Calculated properties

Crystal & Symmetry & Functional & Remark & Result & experimental value \\
\hline
Ca4GeS5 & I4 & r²SCAN & - & absorption edge at α = 10 μm⁻¹ 2.874 eV; reflectance at 589 nm 20.82 %; n(589 nm) 2.678; imaginary part of the refractive index at 589 nm 0.000; n(193 nm) 1.887; imaginary part of the refractive index at 193 nm 1.480 & - \\
AlInB$_{8}$P$_{6}$Sb$_{4}$ & Pm & HSE06 & - & absorption edge at α = 10 μm⁻¹ 3.123 eV; reflectance at 589 nm 29.57 %; n(589 nm) 3.383; imaginary part of the refractive index at 589 nm 0.047; n(193 nm) 2.152; imaginary part of the refractive index at 193 nm 3.460 & - \\
AgGaP2S6 & C2 & r2SCAN+D3(BJ) & - & absorption edge at α = 10 μm⁻¹ 3.075 eV; reflectance at 589 nm 24.46 %; n(589 nm) 2.942; imaginary part of the refractive index at 589 nm 0.196; n(193 nm) 2.523; imaginary part of the refractive index at 193 nm 1.630 & - \\
Yb$_{6}$O$_{6}$SeS$_{2}$ & P-31m & r²SCAN & - & absorption edge at α = 10 μm⁻¹ 4.871 eV; reflectance at 589 nm 15.48 %; n(589 nm) 2.297; imaginary part of the refractive index at 589 nm 0.000; n(193 nm) 2.865; imaginary part of the refractive index at 193 nm 0.885 & - \\
Cu$_{2}$Ga$_{2}$Te$_{3}$S & C2 & HSE06 & - & absorption edge at α = 10 μm⁻¹ 2.247 eV; reflectance at 589 nm 33.43 %; n(589 nm) 3.715; imaginary part of the refractive index at 589 nm 0.303; n(193 nm) 2.121; imaginary part of the refractive index at 193 nm 2.185 & - \\
VSeSH & Pm & HSE06+D3(BJ) & - & absorption edge at α = 10 μm⁻¹ 2.553 eV; reflectance at 589 nm 38.24 %; n(589 nm) 4.241; imaginary part of the refractive index at 589 nm 0.007; n(193 nm) 1.340; imaginary part of the refractive index at 193 nm 2.574 & - \\
zincblende GaN & - & GGA-PBEsol & - & absorption edge at α = 10 μm⁻¹ 3.506 eV; reflectance at 589 nm 19.00 %; n(589 nm) 2.523; imaginary part of the refractive index at 589 nm 0.219; n(193 nm) 2.837; imaginary part of the refractive index at 193 nm 1.335 & refractive index 2.5 (zincblende, at 413 nm) \\
Zn$_{2}$AlInN$_{2}$O$_{2}$ & Pc & r²SCAN & - & absorption edge at α = 10 μm⁻¹ 3.156 eV; reflectance at 589 nm 15.53 %; n(589 nm) 2.278; n(193 nm) 2.109; imaginary part of the refractive index at 193 nm 0.817 & - \\
Cs$_{2}$Na$_{4}$CuAgO$_{4}$ & Cmmm & GGA-PBEsol & doubtful: it relaxed to a cell whose proportions differ from the given one's by over 8% & absorption edge at α = 10 μm⁻¹ 3.136 eV; reflectance at 589 nm 15.64 %; n(589 nm) 2.308; imaginary part of the refractive index at 589 nm 0.042; n(193 nm) 1.139; imaginary part of the refractive index at 193 nm 1.173 & - \\
CoAsP & P2$_{1}$/c & r²SCAN & - & absorption edge at α = 10 μm⁻¹ 1.156 eV; reflectance at 589 nm 48.32 %; n(193 nm) 1.484; imaginary part of the refractive index at 193 nm 2.640 & - \\
Cs3TlCd2Ti2O8 & P-4 & r2SCAN50+SOC & - & absorption edge at α = 10 μm⁻¹ 7.571 eV; reflectance at 589 nm 7.387 %; n(589 nm) 1.746; imaginary part of the refractive index at 589 nm 0.000; n(193 nm) 2.007; imaginary part of the refractive index at 193 nm 0.000 & - \\
SrTi3O7 & P21/m & HSE06 & - & absorption edge at α = 10 μm⁻¹ 4.889 eV; reflectance at 589 nm 13.98 %; n(589 nm) 2.194; imaginary part of the refractive index at 589 nm 0.000; n(193 nm) 2.181; imaginary part of the refractive index at 193 nm 1.565 & - \\
In3GaAl2P6 & C222 & GGA-PBEsol & - & absorption edge at α = 10 μm⁻¹ 2.330 eV; reflectance at 589 nm 35.41 %; n(589 nm) 3.924; imaginary part of the refractive index at 589 nm 0.231; n(193 nm) 1.169; imaginary part of the refractive index at 193 nm 2.637 & - \\
Ag₃TeSeS₂F & #8 & TASK & - & absorption edge at α = 10 μm⁻¹ 2.251 eV; reflectance at 589 nm 25.89 %; n(589 nm) 3.058; imaginary part of the refractive index at 589 nm 0.193; n(193 nm) 1.956; imaginary part of the refractive index at 193 nm 0.907 & - \\
LaAgSeSO$_{8}$ & P3m1 & SCAN+rVV10 & - & absorption edge at α = 10 μm⁻¹ 5.293 eV; reflectance at 589 nm 8.437 %; n(589 nm) 1.819; imaginary part of the refractive index at 589 nm 0.000; n(193 nm) 1.935; imaginary part of the refractive index at 193 nm 0.437 & - \\
CsNa2CuO2 & Fmmm & HSE06 & - & absorption edge at α = 10 μm⁻¹ 4.105 eV; reflectance at 589 nm 9.006 %; n(589 nm) 1.857; imaginary part of the refractive index at 589 nm 0.000; n(193 nm) 1.881; imaginary part of the refractive index at 193 nm 1.094 & - \\